First-principles data

r2SCAN meta-GGA gives an O atom (neighbours Ga at 1.90 Å (which has 5 O), Zn at 2.03 Å (5 O), In at 2.08 Å (4 O); 2.6 Å from the defect) at an O vacancy holding one H (charge +1; as H on metal; the missing O was bonded to 2 In, 1 Ga and 1 Zn; nearest metals In at 2.0 Å, Zn at 2.1 Å, Ga at 2.2 Å, In at 2.8 Å and Zn at 3.2 Å) in amorphous InGaZnO4 (remark: such values missed their lab check; a learned potential made the glass) a ¹⁷O quadrupolar coupling constant C_Q of 4.61 MHz and an EFG asymmetry parameter η of 0.61.